Computed values

r2SCAN+rVV10 gives Pnma CaZrO3(010) covered by Pm-3m TaIr3(100) a minimum distance across the interface d_min of 1.99 angstrom and an interface dipole of 1.54 eV. r2SCAN+rVV10 gives C2/m TaSb2(001) on Ia-3 In2O3(110) a minimum distance across the interface d_min of 1.85 angstrom and an interface dipole of -0.152 eV.